DFT results

With LDA, we obtain for oxygen-deficient La-doped rutile TiO<sub>2</sub> (2 Ti-site La and 1 O vacancy in 8 f.u.) (most stable configuration considered, (110) epilayer with +2% biaxial strain, P1 symmetry, undistorted rutile axes ordered so that a ≤ b) (remark: not checked against measurements; the rutile cell is partly reconstructed; for one orientation of the dopants; undoped rutile TiO2 comes out much too soft; includes local shifts around the defects) an average a-axis polar displacement of titanium atoms of 0.027 Å, an average Ti polar off-centering along b of 0.020 Å, a c component of the average Ti polar displacement of 0.063 Å and a polarization estimated from nominal ionic charges of 10.2 μC/cm².
With LDA, we obtain for (Y, H) co-doped rutile TiO<sub>2</sub> (1 Ti-site Y and 1 interstitial H in 16 f.u.) (most stable ordering identified (P1), optimized at zero stress, undistorted rutile axes labeled so that a ≤ b) (remark: not checked against measurements; the rutile cell can't hold a distortion that may lower it; undoped rutile TiO2 comes out much too soft; includes local shifts around the defects) an average a-axis polar displacement of titanium atoms of 0.014 Å, an average Ti polar off-centering along b of 0.016 Å and a c component of the average Ti polar displacement of 0.018 Å.
Calculations on perovskite (SrTiO<sub>3</sub>)_4 containing 1 Sr-site La and 1 Ti-site Al (lowest arrangement found, (111) film at 0% biaxial strain, space group P1, pseudocubic axes a ≤ b ≤ c) with r2SCAN+rVV10 (remark: not checked against measurements; functionals disagree on how polar it is; for one orientation of the dopants; omits the quantum motion that keeps real SrTiO3 non-polar; includes local shifts around the defects) yield an average a-axis polar displacement of titanium atoms of 0.001 Å, an average Ti polar off-centering along b of 0.003 Å, a c component of the average Ti polar displacement of 0.006 Å and a polarization estimated from nominal ionic charges of 0.7 μC/cm².
Calculations on perovskite-phase SrTiO<sub>3</sub> with Ba occupying 1 of the Sr sites in 4 formula units ((001) film clamped to the lattice of SrMoO3, space group Pmm2, pseudocubic axes a ≤ b) with r2SCAN+rVV10 (remark: not checked against measurements; for one orientation of the dopants; omits the quantum motion that keeps real SrTiO3 non-polar; includes local shifts around the defects) yield an average a-axis polar displacement of titanium atoms of 0.096 Å, an average Ti polar off-centering along b of 0.096 Å and a c component of the average Ti polar displacement of 0.000 Å.
Calculations on a TiO<sub>2</sub>/GeO<sub>2</sub> superlattice (rutile phase, (001) stacking) (repeated bilayer of 3 and 1 cation planes, free of stress, Amm2, ideal rutile basis ordered so that a ≤ b) with r2SCAN+rVV10 (remark: not checked against measurements; undoped rutile TiO2 comes out much too soft) yield an average a-axis polar displacement of titanium atoms of 0.062 Å, an average Ti polar off-centering along b of 0.062 Å and a c component of the average Ti polar displacement of 0.000 Å.
With r2SCAN+rVV10, we obtain for an anatase cell of 8 TiO<sub>2</sub> units in which neodymium replaces 2 of the titanium atoms and 1 oxygen atom is missing (minimum-energy configuration among those examined, symmetry P1, at zero applied stress, ideal anatase axes ordered a ≤ b) (remark: not checked against measurements; the anatase cell is probably only metastable; the anatase cell is partly reconstructed; an anion lies between two sites, so this means little; includes local shifts around the defects) an average a-axis polar displacement of titanium atoms of 0.004 Å, an average Ti polar off-centering along b of 0.038 Å, a c component of the average Ti polar displacement of 0.012 Å and a polarization estimated from nominal ionic charges of 2.5 μC/cm².
Calculations on TiO<sub>2</sub> in the rutile structure with Ti partially replaced by Ga and V (1 and 1, respectively, in 8 formula units) (most stable ordering identified (P1), optimized at zero stress, undistorted rutile axes labeled so that a ≤ b) with r2SCAN+rVV10 (remark: not checked against measurements; undoped rutile TiO2 comes out much too soft; includes local shifts around the defects) yield an average a-axis polar displacement of titanium atoms of 0.024 Å, an average Ti polar off-centering along b of 0.014 Å and a c component of the average Ti polar displacement of 0.030 Å.
Calculations on oxygen-deficient Mg-doped rutile TiO<sub>2</sub> (1 Ti-site Mg and 1 O vacancy in 8 f.u.) (lowest-energy configuration found, (001) film under 0% biaxial strain, space group Cm, ideal rutile axes with a ≤ b) with PBEsol (remark: not checked against measurements; undoped rutile TiO2 comes out much too soft; includes local shifts around the defects) yield an average a-axis polar displacement of titanium atoms of 0.001 Å, an average Ti polar off-centering along b of 0.001 Å and a c component of the average Ti polar displacement of 0.099 Å.
Calculations on oxygen-deficient Ga-doped rutile TiO<sub>2</sub> (2 Ti-site Ga and 1 O vacancy in 8 f.u.) (most stable configuration found, (110)-oriented film coherently strained on SnO<sub>2</sub>, P1 symmetry, ideal rutile axes with a ≤ b) with PBEsol (remark: not checked against measurements; for one orientation of the dopants; undoped rutile TiO2 comes out much too soft; includes local shifts around the defects) yield an average a-axis polar displacement of titanium atoms of 0.146 Å, an average Ti polar off-centering along b of 0.046 Å and a c component of the average Ti polar displacement of 0.046 Å.
Calculations on perovskite SrTiO<sub>3</sub> with 1 Al substituting for Ti and 1 H interstitial per 8 formula units (lowest-energy configuration found, zero stress, space group P1, pseudocubic axes with a ≤ b ≤ c) with r2SCAN+rVV10 (remark: not checked against measurements; omits the quantum motion that keeps real SrTiO3 non-polar; includes local shifts around the defects) yield an average a-axis polar displacement of titanium atoms of 0.008 Å, an average Ti polar off-centering along b of 0.074 Å and a c component of the average Ti polar displacement of 0.002 Å.
Calculations on perovskite SrTiO<sub>3</sub> with 1 In and 1 Nb both substituting for Ti per 4 formula units (lowest-energy configuration found, zero stress, space group P1, pseudocubic axes with a ≤ b ≤ c) with LDA (remark: not checked against measurements; functionals disagree on how polar it is; omits the quantum motion that keeps real SrTiO3 non-polar; includes local shifts around the defects) yield an average a-axis polar displacement of titanium atoms of 0.051 Å, an average Ti polar off-centering along b of 0.043 Å and a c component of the average Ti polar displacement of 0.010 Å.
With PBEsol, we obtain for oxygen-deficient Al-doped rutile TiO<sub>2</sub> (2 Ti-site Al and 1 O vacancy in 16 f.u.) (lowest-energy config. found, (101) film, ε<sub>biaxial</sub> = +2%, SG P1, ideal rutile a, b, c axes) (remark: not checked against measurements; the rutile cell can't hold a distortion that may lower it; for one orientation of the dopants; undoped rutile TiO2 comes out much too soft; includes local shifts around the defects) an average a-axis polar displacement of titanium atoms of 0.017 Å, an average Ti polar off-centering along b of 0.025 Å and a c component of the average Ti polar displacement of 0.057 Å.